{"compound": "SiCH₃ on Pt(111)", "method": "rev-vdW-DF2", "minimum adsorbate–surface Si–Pt distance [angstrom]": 2.30, "carbon–hydrogen bond length in the adsorbate [angstrom]": 1.10, "carbon–silicon bond length in the adsorbate [angstrom]": 1.86}